Computed values

compound & space group & method & ordinary refractive index & refractive index for polarisation parallel to the c-axis \\
\hline
ordered Sn$_{0.5}$Si$_{0.5}$Se$_{2}$ & P-42c, No. 112 & r2SCAN and r2SCAN+rVV10 & 2.618 & 2.653 \\